Calculated properties

Task: estimate the LAK on r²SCAN geometries result for a Zn atom (neighbours O at 1.89, 1.94, 1.96 and 2.07 Å; nearest metal In at 3.05 Å; 4.71 Å from the defect) at an O vacancy (charge +1; the missing O was bonded to 2 In and 1 Ga; nearest metals Ga at 1.8 Å, In at 2.1 Å, Zn at 3.3 Å, In at 3.5 Å and In at 3.7 Å) in amorphous InGaZnO4 of low density (4.75 g/cm³) (remark: a learned potential made the glass; this form is never the stable one in HSE06).
Answer: s-like net spin within the atom's PAW radius 0.003 electrons, spin-up minus spin-down p occupancy of the atom's PAW sphere 0.002 electrons and d contribution to the atomic spin moment inside the PAW sphere 0.002 electrons